DFT results

PbSiN2 [P3m1, No. 156]
functional: PBE+D3(BJ)
lowest optical phonon frequency at Γ (imaginary shown as negative): 119.7 cm-1

YScInN3 [Imm2, No. 44]
functional: MACE-MPA-0+D3(BJ) (machine-learned potential)
lowest optical phonon frequency at Γ (imaginary shown as negative): 127.0 cm-1

ordered Hf0.5Ti0.5Si2 [F222, No. 22]
functional: MACE-MPA-0 (machine-learned potential)
lowest optical phonon frequency at Γ (imaginary shown as negative): 137.5 cm-1

Y2Sc3N5 [Immm]
functional: MACE-MPA-0 (machine-learned potential)
lowest optical phonon frequency at Γ (imaginary shown as negative): 140.6 cm-1

NiCdSb4 [P21/c, No. 14]
functional: PET-OMat-S (machine-learned potential)
lowest optical phonon frequency at Γ (imaginary shown as negative): 16.99 cm-1

AgCuAl [I4mm, No. 107]
functional: EAM (force field)
lowest optical phonon frequency at Γ (imaginary shown as negative): 149.7 cm-1

NaYBi [I4/mmm]
functional: GGA-PBE
lowest optical phonon frequency at Γ (imaginary shown as negative): 45.11 cm-1

Cd2AsCl [R3m, No. 160]
functional: PET-MAD-S 1.6 (machine-learned potential)
lowest optical phonon frequency at Γ (imaginary shown as negative): 35.30 cm-1

CoNiGeSi [P21/m, No. 11]
functional: SevenNet-l3i5 (machine-learned potential)
lowest optical phonon frequency at Γ (imaginary shown as negative): 112.8 cm-1

Ni2AlBi [Pmn21, No. 31]
functional: PET-OMat-S (machine-learned potential)
lowest optical phonon frequency at Γ (imaginary shown as negative): 80.07 cm-1

NbRu2Al [P4/mmm, No. 123]
functional: GGA-PBE
lowest optical phonon frequency at Γ (imaginary shown as negative): 151.9 cm-1

PdNi2 [I4/mmm, No. 139]
functional: GGA-PBE
lowest optical phonon frequency at Γ (imaginary shown as negative): 140.4 cm-1